* Ba4 Cu2 Hg1 O8 Zn1 (I4/mmm): r²SCAN density 6.209 g/cm^3, average nearest-neighbor distance 2.111 Å, lattice parameter a 5.493 Å, cell length c 18.97 Å, average distance d$_{avg}$ from Hg to the 2 nearest atoms 1.995 Å, average distance d$_{avg}$ from Zn to the 2 nearest atoms 1.762 Å
* BN (F-43m), neutral F interstitial, 54-atom cell: HSEsol (remark: doubtful: a hybrid seldom loses a moment, so this one has probably kept a false state from its start) computed widest band gap in the vicinity of the Fermi level 3.632 eV, computed energy gap between occupied and unoccupied states 0.000 eV, net spin magnetization integrated over the cell 0.000 Bohr magnetons, maximum site-projected spin moment 0.000 Bohr magnetons; vs experiment: undoped BN (cubic, F-43m): band gap = 6.0 eV (uncertainty 0.5 eV, X-ray emission spectra)